| Crystal | Case | Functional | Remark | Result |
|---|---|---|---|---|
| reaction Rh(EtCp)(CO)2* + O* → Rh(CO)2* + cyclo[C(CH2CH3)(O)CHCHCHCH]* on Rh(111) | - | r²SCAN+rVV10//rev-vdW-DF2 | this method puts whole depositions too far uphill; the slab's lower magnetic state isn't used | reaction energy (each species adsorbed separately) 0.21 eV |
| pristine Cu(111) | reaction Ru(tmm)(CO)3 → Ru(tmm)(CO)2* + CO* (Ru(tmm)(CO)3 = tricarbonyl(trimethylenemethane)ruthenium) at a full inhibitor layer of butylphosphonic acid (bound by BuPO3H2 → PC4H10O3* + ½ H2; 5.4 per nm²), in-plane cell area 1.48 nm² | optB88-vdW//r²SCAN+rVV10 | not checked against measurements; a product has no bond to the surface, and might desorb; a surface atom is drawn up, over an unknown barrier; the inhibitors move aside, over an unknown barrier | reaction energy (from the separated reactants to the adsorbed products) 1.95 eV |
| the reaction SiClCH3* → SiCH3* + Cl* on Co/Si-terminated CoSi(100) | - | RPBE//rev-vdW-DF2 | not checked against measurements | reaction energy (each species adsorbed separately) 0.05 eV |
| amorphous SiO2 with 4.1 OH per nm² | reaction O-H* + RuO4 → O-RuO3(OH)* at a full inhibitor layer of trimethoxy(propyl)silane (bound by Si(nPr)(OMe)3 + H* → SiC5H13O2* + CH4O; 2.8 per nm²), 1.45 nm² cell | rev-vdW-DF2//r²SCAN+rVV10 | not checked against measurements; one patch of a glass that a learned potential made; the slab has a lower form | reaction energy (from the separated reactants to the adsorbed products) 1.49 eV |
| reaction SiH2Cl2* → SiHCl2* + H* on Ni/Si-terminated NiSi(111) precovered with 1.9 acac per nm² | 1.54 nm² cell, acac: acetylacetonate | r²SCAN+rVV10//rev-vdW-DF2 | not checked against measurements | reaction energy (each species adsorbed separately) -1.06 eV |
| otherwise clean Si(001)-2×1, calculated in a cell of four dimers | reaction H* + H* → H2(g) (recombinative desorption) at neighbouring atoms of two dimers in one row (Si-H and Si-H), in-plane supercell area 1.18 nm² | rev-vdW-DF2//r²SCAN+rVV10 | not checked against measurements; a bare dimer is flat rather than buckled in some state; a state with two lone dangling bonds may have a lower, spin-polarized form | reaction energy (to the separated products) 1.52 eV; reaction energy (to the adsorbed products, before desorption) 1.94 eV |
| pristine Ru(0001) | reaction Hf(OtBu)4 → C16H35HfO4* + H* (by C-H scission; Hf(OtBu)4 = tetrakis(tert-butoxo)hafnium) at a full inhibitor layer of (dimethylamino)trimethylsilane (bound by SiMe3(NMe2) → SiC5H14N* + ½ H2; 1.9 per nm²), less one molecule per cell,, in-plane cell area 1.57 nm² | rev-vdW-DF2//r²SCAN+rVV10 | not checked against measurements; the inhibitors move aside, over an unknown barrier | reaction energy (from the separated reactants to the adsorbed products) -1.03 eV |
| amorphous Si3N4 with 4.3 NH2 and 4.3 NH per nm² | reaction N-H* + MoO2Cl2 → N-MoO2Cl* + HCl at a full inhibitor layer of butyltrihydroxysilane (bound by Si(nBu)(OH)3 + NH2* → SiC4H11O3* + NH3; 3.4 per nm²), less one molecule per cell,, 1.16 nm² cell | r²SCAN+rVV10 | not checked against measurements; its edge-sharing tetrahedra may be unusually reactive; one patch of a glass that a learned potential made; the reference layer relaxed to a lower form; the separated products may be too high; the slab has a lower form | reaction energy (from the separated reactants to the separated products) 0.00 eV |
| the reaction MoO2* → MoO* + O* on Mo/N-terminated β-Mo2N(001) | - | RPBE//rev-vdW-DF2 | this method puts whole depositions too far uphill | reaction energy (each species adsorbed separately) 1.66 eV |
| formation of CH3C(O)CHCCH2* and O* from adsorbed CH3C(O)CHC(CH2)O on (010)-oriented ScSi with Sc/Si surface termination (Miller indices for c < a < b) | - | RPBE//rev-vdW-DF2 | not checked against measurements; the program warned about an electronic state | reaction energy (each species adsorbed separately) -0.14 eV |
| MoOF2* dissociation to MoOF* + F* at the (110) surface of molybdenum | - | optB88-vdW//rev-vdW-DF2 | this method puts whole depositions too far uphill | reaction energy (each species adsorbed separately) -0.32 eV |
| AlH(CH3)2* + CoCl2* → AlH(CH3)2Cl* + CoCl* step on the (110) surface of CoAl with mixed Al/Co termination | - | optB88-vdW//rev-vdW-DF2 | this method puts whole depositions too far uphill; the program warned about an electronic state | reaction energy (each species adsorbed separately) -0.07 eV |
| amorphous Ta2O5 with 4.7 OH per nm² | reaction O-H* + HfCl4 → O-HfCl3* + HCl at a full inhibitor layer of acetylacetone (enol) (bound by Hacac + OH* → C5H7O2* + H2O; 3.1 per nm²), less one molecule per cell,, 1.27 nm² cell | HSE06-D3(BJ)//r²SCAN+rVV10 | not checked against measurements; one patch of a glass that a learned potential made; the slab has a lower form | reaction energy (from the separated reactants to the adsorbed products) -2.00 eV; reaction energy (from the separated reactants to the separated products) -1.63 eV |
| the reaction IrO(CH2CHCHCH2)* → Ir(CH2CHCHCH2)* + O* on Ir(111) | - | RPBE//rev-vdW-DF2 | this method puts whole depositions too far uphill | reaction energy (each species adsorbed separately) -0.36 eV |
| bilayer-stepped 4H-SiC(000-1), otherwise H-saturated | reaction Cl* + H* → HCl(g) (recombinative desorption) at two neighbouring atoms of a step's edge (Si-Cl and Si-H), in-plane supercell area 2.62 nm² | RPBE//r²SCAN+rVV10 | not checked against measurements | reaction energy (to the separated products) 3.45 eV |
| amorphous Al2O3 with 7.2 OH per 100 Å² of surface | reaction O-H* + MoOF4 → O-MoOF3* + HF, in-plane cell area 1.11 nm² | optB88-vdW//r²SCAN+rVV10 | not checked against measurements; one patch of a glass that a learned potential made; other bonds change too; the slab has a lower form | reaction energy (from the separated reactants to the adsorbed products) -1.50 eV; reaction energy (from the separated reactants to the separated products) -1.07 eV; desorption energy of the gaseous product 0.43 eV |
| a-WO3 surface (4.1 OH nm⁻²) representing the native oxide of tungsten | reaction O-H* + MoO2Cl2 → O-MoO2Cl* + HCl at a full inhibitor layer of acetic acid (bound by AcOH + OH* → C2H3O2* + H2O; 3.4 per nm²), in-plane cell area 1.46 nm² | optB88-vdW//r²SCAN+rVV10 | not checked against measurements; one patch of a glass that a learned potential made | reaction energy (from the separated reactants to the adsorbed products) -0.05 eV; reaction energy (from the separated reactants to the separated products) 0.39 eV |
| CH3CH2CH2CH3* dissociation to CH3CH2CH2CH2* + H* at the (110) surface of tungsten | - | optB88-vdW//rev-vdW-DF2 | not checked against measurements | reaction energy (each species adsorbed separately) -0.59 eV |
| reaction Al(CH3)2* + RuF5* → Al(CH3)2F* + RuF4* on the Al-terminated RuAl(100) surface | - | optB88-vdW//rev-vdW-DF2 | this method puts whole depositions too far uphill | reaction energy (each species adsorbed separately) -2.67 eV |
| the reaction Al(CH3)F2* → Al(CH3)F* + F* on Al-terminated γ-TiAl(110) | - | optB88-vdW//rev-vdW-DF2 | this method puts whole depositions too far uphill | reaction energy (each species adsorbed separately) 0.45 eV |
| hydroxylated monoclinic ZrO2(-111) with 4.5 bridging OH nm⁻² | reaction [C4H11O3P]* + Ru(tmm)(CO)3 → [C4H11O3P]Ru(tmm)(CO)2* + CO (Ru(tmm)(CO)3 = tricarbonyl(trimethylenemethane)ruthenium) at a full inhibitor layer of butylphosphonic acid (bound by BuPO3H2 + OH* → PC4H10O3* + H2O; 4.5 per nm²), less one molecule per cell,, in-plane cell area 1.33 nm² | optB88-vdW//r²SCAN+rVV10 | not checked against measurements; the reference layer relaxed to a lower form | reaction energy (from the separated reactants to the adsorbed products) 1.14 eV; reaction energy (from the separated reactants to the separated products) 1.45 eV |
| bare TiO2(101) (anatase) | reaction MoO2Cl* → MoO2* + Cl* (further dissociation; following MoO2Cl2 → MoO2Cl* + Cl*; the grafted Mo is bonded to two O of the surface), in-plane supercell area 1.16 nm² | ωB97M-V//r²SCAN+rVV10 | not checked against measurements | reaction energy 0.04 eV; reaction energy (to the product, at the best site found) -0.16 eV |
| elementary step SiI2CH3* + * → CH3* + SiI2* on Si-terminated TaSi2(10-12) | - | rev-vdW-DF2 | not checked against measurements | reaction energy (each species adsorbed separately) 0.14 eV |
| Si0.5Ge0.5(100)-(2×1), with one H on each dimer atom | etch step (*Si)SiH3 + H(g) → *Si• + SiH4(g) (H• breaking the last Si-Si back bond; once the site has reacted with 2 H2), at a site with one Si that starts bonded to H at 1.48, H at 1.49, H at 1.49 and Si at 2.35 Å, whose 2.35 Å bond breaks, 1.22 nm² cell | r²SCAN+rVV10 | not checked against measurements; may include the relief of strain in an etched pit; one random arrangement of the alloy | reaction energy (from the separated reactants to the separated products) -1.32 eV; reaction energy (from the separated reactants to the adsorbed products, before desorption) -1.57 eV; desorption energy of the gaseous product 0.25 eV |